Calculated properties

DFT (PBEsol) run on KMnH₃ [Pm-3m, cubic] finished: bulk modulus K = 50 GPa
hybrid DFT (HSE06) run on Cd₃S₂Se [P3m1, trigonal] finished: computed E_g = 1.53 eV